Compound & Case & Method & Remark & Solute binding energy relative to a substitutional site in bulk Cu, negative if bound [eV] \\
\hline
Ni at the Σ9 (111)/(-1-15)[1-10] asymmetric tilt grain boundary in fcc Cu & substituting for Cu 2.4 Å from the boundary plane, one solute atom per 1.00 nm² & r²SCAN & this method missed its lab check & 0.00 \\